bare Ge(100) in the p(2×2) buckled-dimer reconstruction, surface Ge atom (bonded to 3 Ge, and to C of the adsorbate; 0.4 Å below the adsorbate-free surface's top heavy atom) beside reacted InMe3 (split into C2H6In (on Ge) and CH3 (on Ge)), surface coverage 0.78 nm⁻²; HSE06 ΔSCF on r2SCAN+rVV10 geometries (remark: its lab check passed, but had no case like this; a 3p hole stands in for the 3d one; other products may be lower); E$_{B}$(Ge 3d5/2) (adsorbate-free surface E$_{vac}$ = 0, calibrated to one experimental line): 33.79 eV; Ge 3d5/2 BE shift from the substrate signal: -0.04 eV
dimerized (100) surface of Si$_{0.5}$Ge$_{0.5}$ with (2×1) periodicity and one hydrogen atom adsorbed on each dimer atom, surface Ge atom (bonded to H and 3 Si; level with the surface's top heavy atom); HSE06 ΔSCF on r2SCAN+rVV10 geometries (remark: one random arrangement of the alloy; a 3p hole stands in for the 3d one); Ge 3d5/2 binding energy (referenced to the vacuum level, calibrated to one measured line): 33.91 eV; Ge 3d5/2 BE shift from the substrate signal: 0.22 eV